First-principles data

| Compound | Space group | Theory | Average volume per atom [A^3/atom] |
|---|---|---|---|
| rhombohedral Bi3Cd2Mg2K | #166 | PBEsol+D3(BJ) | 29.7 |
| monoclinic LuH2S2Cl | #11 | r²SCAN+rVV10 | 17.4 |